Simulation summary

Q: What does r2SCAN give for Ca2PtGaO6 in P21/c (at 300 K)?
A: The phonon frequency at 50% of cumulative κ_lat (grain size 100 nm) is 88 cm⁻¹ and the phonon frequency at 90% of cumulative κ_lat (grain size 100 nm) is 203 cm⁻¹.

Q: What does r2SCAN give for BeGeAs2 in I-42d (at 600 K)?
A: The phonon frequency at 50% of cumulative κ_lat (grain size 100 nm) is 86 cm⁻¹ and the phonon frequency at 90% of cumulative κ_lat (grain size 100 nm) is 166 cm⁻¹.

Q: What does r²SCAN+rVV10 give for SrCaZnSbAs in Cmc21 (at 600 K)?
A: The phonon frequency at 50% of cumulative κ_lat (grain size 100 nm) is 46 cm⁻¹ and the phonon frequency at 90% of cumulative κ_lat (grain size 100 nm) is 146 cm⁻¹.

Q: What does r2SCAN give for Ba2RuO2Se2 in C2/m (at 300 K)?
A: The phonon frequency at 50% of cumulative κ_lat (grain size 100 nm) is 63 cm⁻¹ and the phonon frequency at 90% of cumulative κ_lat (grain size 100 nm) is 325 cm⁻¹.